tetragonal GaAg₃Ca (space group I4mm, No. 107), lattice parameters set to SrAg₃Ga values by optB88-vdW → density of states N(E) averaged over approximately E_F ± 0.2 eV 0.448 states/eV per atom
TaSe2 (space group R-3m), +3.38% shear strain between [1-100] and [11-20] by rVV10 → density of states N(E) averaged over approximately E_F ± 0.2 eV 0.587 states/eV per atom, average electron speed at the Fermi level 4.665 10⁵ m/s, energy relative to the unstrained structure 4.030 meV per atom, shearing stress (τ) 1.598 GPa
PtCu (space group Pm-3m) by PBEsol+SOC → density of states N(E) averaged over approximately E_F ± 0.2 eV 1.159 states/eV per atom
trigonal AsP (space group P3̄m1, No. 164) by LDA (VWN) → density of states N(E) averaged over approximately E_F ± 0.2 eV 0.156 states/eV per atom, average electron speed at the Fermi level 5.484 10⁵ m/s
tetragonal AlZnCuAg (space group P4mm, No. 99) by HISS+SOC → density of states N(E) averaged over approximately E_F ± 0.2 eV 0.160 states/eV per atom, average electron speed at the Fermi level 13.16 10⁵ m/s
tetragonal HfP₂ (space group P4/nmm, No. 129) by PBEsol → density of states N(E) averaged over approximately E_F ± 0.2 eV 0.315 states/eV per atom
cubic AlMn₃ (space group Fm3̄m, No. 225) by WC (remark: not the ground state) → density of states N(E) averaged over approximately E_F ± 0.2 eV 1.224 states/eV per atom, average electron speed at the Fermi level 1.419 10⁵ m/s, DOS spin polarization near E_F 59.49 %, largest local spin magnetic moment μ_spin 2.709 μ_B
tetragonal InPt₅P (space group P4/mmm, No. 123) by HSE06 → density of states N(E) averaged over approximately E_F ± 0.2 eV 0.131 states/eV per atom
PdNb2Te6 (space group C2/m) by HSE06 → density of states N(E) averaged over approximately E_F ± 0.2 eV 0.215 states/eV per atom
trigonal PtCoCaO₆ (space group P312, No. 149) by r2SCAN → density of states N(E) averaged over approximately E_F ± 0.2 eV 0.416 states/eV per atom, DOS spin polarization near E_F -94.90 %
Ca2PdNiZn (space group Imm2), at 20 GPa by r²SCAN+rVV10 → density of states N(E) averaged over approximately E_F ± 0.2 eV 0.422 states/eV per atom
hexagonal Al₂CaSi₂ (space group P6₃/mmc, No. 194) by HSE06 → density of states N(E) averaged over approximately E_F ± 0.2 eV 0.120 states/eV per atom
tetragonal CdZr₂Mg₂ (space group I4/mmm, No. 139) by rMS-RPBEl → density of states N(E) averaged over approximately E_F ± 0.2 eV 0.888 states/eV per atom
hexagonal AlTi₄AsN₂ (space group P6̄m2, No. 187) by AM05 → density of states N(E) averaged over approximately E_F ± 0.2 eV 0.467 states/eV per atom
tetragonal GaCdZn₂Sr (space group I4mm, No. 107) by optB88-vdW → density of states N(E) averaged over approximately E_F ± 0.2 eV 0.455 states/eV per atom
tetragonal In₄NiIr (space group P4/mmm, No. 123), lattice parameters set to IrNiSn₄ values by HISS → density of states N(E) averaged over approximately E_F ± 0.2 eV 0.365 states/eV per atom
tetragonal Hg₂Mg₂Ca (space group I4/mmm, No. 139), lattice parameters set to CaMg₂Au₂ values by MS0 → density of states N(E) averaged over approximately E_F ± 0.2 eV 0.464 states/eV per atom
monoclinic ordered CdSe₀.₆Te₀.₄ (space group C2/m, No. 12) by LDA → density of states N(E) averaged over approximately E_F ± 0.2 eV 0.267 states/eV per atom
BaIrNiCu (space group R3m) by LDA → density of states N(E) averaged over approximately E_F ± 0.2 eV 0.702 states/eV per atom, average electron speed at the Fermi level 2.346 10⁵ m/s
hexagonal SnGaTi₄ (space group P6̄m2, No. 187) by mBEEF → density of states N(E) averaged over approximately E_F ± 0.2 eV 0.953 states/eV per atom
hexagonal Zn₃Cu₂La (space group P6/mmm, No. 191) by r²SCAN+SOC → density of states N(E) averaged over approximately E_F ± 0.2 eV 0.482 states/eV per atom
hexagonal Ta₂ZrC (space group P6₃/mmc, No. 194), lattice parameters set to ZrW₂C values by HSE12s+SOC → density of states N(E) averaged over approximately E_F ± 0.2 eV 0.688 states/eV per atom
orthorhombic Hf₂N (space group Pnnm, No. 58) by optPBE-vdW → density of states N(E) averaged over approximately E_F ± 0.2 eV 0.458 states/eV per atom, relative energy E_rel (reference: P3̄m1 structure) 1.01 meV per atom
rhombohedral ZnCuIrSr (space group R3m, No. 160) by PBEsol+SOC → density of states N(E) averaged over approximately E_F ± 0.2 eV 0.446 states/eV per atom, average electron speed at the Fermi level 4.467 10⁵ m/s
rhombohedral Hf₃S (space group R3̄c, No. 167) by PBEsol → density of states N(E) averaged over approximately E_F ± 0.2 eV 0.629 states/eV per atom
orthorhombic Pd₂B (space group Pnnm, No. 58), (100) plane strained biaxially by -3.6% by LDA → density of states N(E) averaged over approximately E_F ± 0.2 eV 0.266 states/eV per atom
tetragonal Al₃Fe₂Ca (space group P4/mmm, No. 123), strained +3.38% in shear between [110] and [001] by HSE06 → density of states N(E) averaged over approximately E_F ± 0.2 eV 0.239 states/eV per atom, DOS spin polarization near E_F 1.58 %, largest local spin magnetic moment μ_spin 2.771 μ_B, energy relative to the unstrained structure 3.054 meV per atom, shearing stress (τ) 1.784 GPa
cubic AuLi₂Si (space group F4̄3m, No. 216) by BEEF-vdW → density of states N(E) averaged over approximately E_F ± 0.2 eV 0.263 states/eV per atom, average electron speed at the Fermi level 9.494 10⁵ m/s, Drude plasma energy ħω_p averaged over directions 6.783 eV, mean ρ_0 × λ over crystal directions 10.63 10⁻¹⁶ Ω m²
cubic AuNb₃ (space group Pm3̄n, No. 223), (110) plane strained biaxially by +0.5% by r2SCAN → density of states N(E) averaged over approximately E_F ± 0.2 eV 1.412 states/eV per atom, energy relative to the unstrained structure 0.731 meV per atom, mean in-plane normal stress in the tension-positive convention 1.302 GPa
tetragonal Al₂IrPt (space group I4̄m2, No. 119) by LDA → density of states N(E) averaged over approximately E_F ± 0.2 eV 0.445 states/eV per atom, average electron speed at the Fermi level 5.194 10⁵ m/s
trigonal TiHf₂Te₆ (space group P3̄m1, No. 164) by rev-vdW-DF2 → density of states N(E) averaged over approximately E_F ± 0.2 eV 0.350 states/eV per atom
tetragonal GaTaHf (space group P4/nmm, No. 129) by HSE12s → density of states N(E) averaged over approximately E_F ± 0.2 eV 0.572 states/eV per atom